First-principles data

## trigonal titanium zirconium oxide TiZrO (P3m1, #156)
r2SCAN meta-GGA results
computed E_g: 0.00 eV

## tetragonal In2Al8N8SbAs (P-4, #81)
DD-RSH-CAM results
computed E_g: 2.11 eV

## orthorhombic Pb4SnSe2Te3 (Imm2, #44)
MACE-MPA-0 (machine-learned potential) results
atomic volume: 32.9 Å^3/atom

## tetragonal B2PAs (I-42d, #122)
LDA+SOC results
computed E_g: 1.08 eV

## CsCo3O6 (C2/m), neutral Co vacancy (site 2 of 2), 30-atom cell, from the pure elements
DFT (PBEsol) results
defect formation energy: 4.56 eV

## rhombohedral MgSnC2O6 (R-3, #148), neutral vacancy on the tin sublattice, 40-atom supercell, elemental reference states
HSE06 hybrid DFT results
defect formation energy: 2.07 eV

## AlB2-type WB2
DFT (PBEsol) results
mean density of states in a window of roughly ±0.4 eV centred on E_F: 0.432 states/eV per atom

## rhombohedral indium telluride In7Te10 (R32, #155), substitutional molybdenum impurity at the indium site (site 1 of 3), 1 out of 14
r2SCAN+rVV10 results
remark: doubtful: a missing or small moment may come from starting with too little spin, or none
total spin magnetic moment of the cell: 1 μ_B
maximum local spin moment: 0.947 μ_B

## orthorhombic Cu2GeSe3, substitutional phosphorus impurity at the selenium site (next to 3 Cu and 1 Ge), 1 out of 15
DFT (PBEsol) results
remark: doubtful: it relaxed to a cell whose proportions differ from the given one's by over 8%
mean density of states in a window of roughly ±0.4 eV centred on E_F: 0.240 states/eV per atom

## tetragonal intermetallic Pt12Pd3Ga (P4/mmm, #123), neutral vacancy on the palladium sublattice (site 1 of 2), 32 atoms/cell
r2SCAN meta-GGA results
average nearest-neighbor outward relaxation at the defect site: -0.050 Å
largest atomic shift in the host crystal: 0.081 Å

## In3AlN3As (Pm), P substituting for As, 1 in 4
r2SCAN meta-GGA results
remark: doubtful: the cells may differ in a second way, such as a distortion that only some of them made, so their differences needn't come from the stated change
mean density of states in a window of roughly ±0.4 eV centred on E_F: 0.053 states/eV per atom

## rhombohedral CaCoC2O6 (R-3, #148)
r2SCAN meta-GGA results
lattice constant a: 4.821 Å
cell length c: 15.90 Å